Calculated properties

r²SCAN run on ferroelectric lithium tantalate, substitutional manganese on the tantalum site (remark: this charge state isn't settled) finished: nearest-neighbour Mn–O distance, charge state +1 = 1.70 angstrom, off-center displacement of Mn (charge state +1) = 0.07 angstrom